First-principles data

| compound | space group | functional | result |
|---|---|---|---|
| Ru3IrGa4 | Pmmm, no. 47 | DFT-r2SCAN | ρλ product along the least favorable axis 10.9 ×10⁻¹⁶ Ω m²; degree of spin polarization of the current -1 % |
| Ni3Cu13 | Amm2, no. 38 | DFT-r2SCAN | ρλ product along the least favorable axis 9.95 ×10⁻¹⁶ Ω m² |
| In2Ga5Sn2 | C2/m, no. 12 | DFT-r2SCAN | ρλ product along the least favorable axis 15.6 ×10⁻¹⁶ Ω m² |
| Mg4Ni | I4/m, no. 87 | DFT-r2SCAN | ρλ product along the least favorable axis 15.4 ×10⁻¹⁶ Ω m² |
| TiZnGaAl | Pmmm, no. 47 | DFT-r2SCAN | ρλ product along the least favorable axis 14.9 ×10⁻¹⁶ Ω m² |
| Nb2V2Mo3 | C2/m, no. 12 | DFT-r2SCAN | ρλ product along the least favorable axis 11.2 ×10⁻¹⁶ Ω m² |
| CaPtAg | Imma, no. 74 | DFT-r2SCAN | ρλ product along the least favorable axis 20.0 ×10⁻¹⁶ Ω m² |
| SrLa4Al5 | P4/mmm, no. 123 | DFT-r2SCAN | ρλ product along the least favorable axis 47.4 ×10⁻¹⁶ Ω m² |